K2Mg2SbP (space group P21/m), 2 + 2 superlattice by PBEsol (remark: doubtful) → mean electronic dielectric constant ε∞ 7.019, directionally averaged lattice thermal conductivity κL at 300 K 2.256 W/(m·K), orientation-averaged phonon thermal conductivity at 300 K for isotopically pure material 2.278 W/(m·K), direction-averaged n(0) 2.649
Cd2ZnSSe2 (space group Imm2) by HLE16 → mean electronic dielectric constant ε∞ 4.892, direction-averaged n(0) 2.212
Ba2MgS2Br2 (space group I4/mmm) by PBEsol → mean electronic dielectric constant ε∞ 4.454, direction-averaged n(0) 2.110, Δn (ne − no) -0.025
IrAsSe (space group P213) by LDA → mean electronic dielectric constant ε∞ 17.65, direction-averaged n(0) 4.201, Δn (ne − no) 0.000